First-principles data

Q: What does HISS give for AlGe2Sb (I-42d)?
A: The computed smallest direct gap is 1.167 eV.

Q: What does DFT-PBEsol give for Cd2Mg2Te5Zn (R3m) (+3.38% shear strain between [0001] and [1-100])?
A: The energy relative to the unstrained cell is 1.341 meV/atom and the shear stress is 0.388 GPa.

Q: What does rev-vdW-DF2 give for Ag4Cd2GaIn (Cmmm)?
A: The computed band gap is 0.00 eV.

Q: What does DFT (LDA) give for AlSeZr (P4/nmm)?
A: The density of states within about 0.2 eV of the Fermi level is 0.493 states/eV per atom.

Task: estimate the B3LYP result for Cd2STe (P-4m2) (+2.4% uniaxial strain along [100]).
Answer: computed band gap 1.54 eV

Task: estimate the DFT-PBEsol result for Ta2Mo2C3 (R3m).
Answer: phonon-limited resistivity at 300 K 43.0 μΩ cm

Task: estimate the HSE03 result for InLaS2 (R-3m).
Answer: computed band gap 1.99 eV

Task: estimate the DFT-r2SCAN result for NaO2Tb (I41/amd) (remark: without LO-TO splitting).
Answer: highest zone-center phonon 411 cm⁻¹

Q: What does DFT-PBEsol give for CsClF6 (R-3m) (+2% uniaxial strain along [11-20])?
A: The energy relative to the unstrained cell is 0.225 meV/atom and the uniaxial stress, positive in tension is 0.189 GPa.

Q: What does DFT-HSE06 give for Al2GaIn3Sb6 (P-4m2)?
A: The computed smallest direct gap is 0.888 eV.

Task: estimate the DFT-PBEsol result for PbSi4C4Sn (P3m1).
Answer: density 5.662 g/cm³, mean distance to the nearest neighbour 2.020 Å, lattice constant a 3.159 Å, lattice constant c 16.50 Å and mean distance from the Pb site to its 3 nearest neighbours 3.117 Å

Task: estimate the DFT-HSE06 result for Cu2SrTe2 (I4/mmm) (+2.4% uniaxial strain along [100], other dimensions held).
Answer: mean distance to the nearest neighbour 2.854 Å, shortest distance from Cu to its first shell of neighbours 2.684 Å and longest distance from Cu to its first shell of neighbours 2.990 Å